Simulation summary

Crystal & Symmetry & measured & Functional & Bulk elastic modulus [GPa] \\
\hline
ZnIrLi2 & F-43m & - & PET-OMAD-S (machine-learned potential) & 97 \\
VTi2Si6 & Fmmm & - & SevenNet-l3i5 (machine-learned potential) & 139 \\
zinc-blende InSb & F-43m & bulk modulus 47 GPa (zincblende) & PBE+D3(BJ) & 42 \\
BiLiCl4 & C2/m & - & MACE-MPA-0+D3(BJ) (machine-learned potential) & 12 \\